When MgMoAu2 (P4/mmm, No. 123) (on the lattice of MgMoIr2) is calculated with PBEsol, the density of states within about 0.2 eV of the Fermi energy is 0.421 states/eV per atom, the mean magnitude of the group velocity on the Fermi surface is 5.768 10⁵ m/s, the ħω_p (directional average) is 6.054 eV, the in-plane Drude plasma frequency is 6.958 eV, the ρ_0λ averaged over transport directions is 10.53 10⁻¹⁶ Ω m² and the (ρλ)_ab is 8.200 10⁻¹⁶ Ω m².

We ran HISS on YZnGa5 (P4/mmm) and found that its density of states within about 0.2 eV of the Fermi energy is 0.248 states/eV per atom.

When TaMoZn4 (F-43m) is calculated with AM05, the density of states within about 0.2 eV of the Fermi energy is 0.434 states/eV per atom.

We ran r²SCAN on NbRu3 (I4/mmm, No. 139) and found that its density of states within about 0.2 eV of the Fermi energy is 1.003 states/eV per atom, its mean magnitude of the group velocity on the Fermi surface is 4.697 10⁵ m/s, its ħω_p (directional average) is 7.209 eV, its in-plane Drude plasma frequency is 7.096 eV, its Drude plasma energy ħω_p along the c axis is 7.429 eV and its ρ_0λ averaged over transport directions is 5.689 10⁻¹⁶ Ω m².